First-principles data

* the reaction MoO2I2* → MoO2I* + I* on Mo(321) precovered with 5.4 I per nm², 1.11 nm² cell: harmonic transition-state theory on RPBE//rev-vdW-DF2 (remark: the saddle has no imaginary mode on a rigid slab; the layer rearranges into a higher form than its reference, and a lower one may exist; may be too fast, as any rise to the separated fragments isn't counted) log10 of the reactive uptake coefficient at 300 °C, excluding site blocking by the layer -10.4